DD-r2SCAN gives La on Hf's site next to interstitial Cu in monoclinic HfO2 (P21/c) (net spin 1 μB at charge +1 and 0 μB at charge 0) (remark: one vibration describes it poorly; the host also self-traps holes; such barriers missed their lab check, and real ones can be far lower) a Marcus capture barrier (hole capture at charge 0) of 0.37 eV.

HISS predicts that a pair made of substitutional Se and a Ni interstitial in diamond cubic elemental silicon (Fd-3m) (spin state with total moment 0 μB for defect charge +2 and 1 μB for defect charge +1) (remark: such barriers missed their lab check, and real ones can be far lower) has a Marcus capture barrier (electron capture at charge +2) of 1.55 eV and a Marcus capture barrier (hole capture at charge +1) of 1.86 eV.

DD-r2SCAN predicts that a vacancy of C next to interstitial H in 4H-SiC (P63mc) (on the quasi-cubic site of C, net spin 1 μB at charge +2 and 0 μB at charge +1, in a metastable form at charge +2) (remark: one charge is never the lowest (negative U); such barriers missed their lab check, and real ones can be far lower) has a Marcus capture barrier (electron capture at charge +2) of 0.94 eV, a classical capture barrier from the configuration-coordinate curves (hole capture at charge +1) of 0.00 eV and a Marcus capture barrier (hole capture at charge +1) of 0.00 eV.

DFT-r2SCAN gives a Fe-on-Hf substitution in HfZrO4 (hafnium zirconate) (Pc) (M_tot = 4 μ_B at q = +2, M_tot = 5 μ_B at q = +1, metastable state at q = +1) (remark: the same atoms are lower as another defect; a lower electronic state was found; the host also self-traps holes; from an extrapolated curve; such barriers missed their lab check, and real ones can be far lower) a Marcus capture barrier (hole capture at charge +1) of 0.08 eV.

DFT-HSE06 gives a pair made of a F-on-O substitution and an O vacancy defect in α-quartz silicon(IV) oxide (P3221) (M_tot = 0 μ_B at q = +3, M_tot = 1 μ_B at q = +2, metastable state at q = +2) (remark: one charge is never the lowest (negative U); the pair isn't bound at some charges; an unsure charge correction; one vibration describes it poorly; from an extrapolated curve; such barriers missed their lab check, and real ones can be far lower) a Marcus capture barrier (electron capture at charge +3) of 0.20 eV and a Marcus capture barrier (hole capture at charge +2) of 0.00 eV.

HISS predicts that a Zn-on-Ti substitution in rutile (titanium(IV) oxide) (M_tot = 0 μ_B at q = 0, M_tot = 1 μ_B at q = -1, metastable state at q = -1) (remark: one charge is never the lowest (negative U); the carrier changes its orbital on the way; depends on the cell's size; the host also self-traps holes; such barriers missed their lab check, and real ones can be far lower) has a Marcus capture barrier (hole capture at charge -1) of 1.28 eV.

DFT-HSE06 gives Al on the N site in wurtzite aluminium nitride (spin state with total moment 2 μB for defect charge 0 and 1 μB for defect charge -1) (remark: such barriers missed their lab check, and real ones can be far lower) a Marcus capture barrier (electron capture at charge 0) of 0.30 eV.

HISS gives Os on Ti's site in tetragonal SrTiO3 (I4/mcm) (net spin 3 μB at charge +1 and 2 μB at charge 0) (remark: depends on the cell's size; may include a distortion of the host itself; such barriers missed their lab check, and real ones can be far lower) a Marcus capture barrier (electron capture at charge +1) of 0.00 eV, a classical capture barrier from the configuration-coordinate curves (hole capture at charge 0) of 1.19 eV and a Marcus capture barrier (hole capture at charge 0) of 1.10 eV.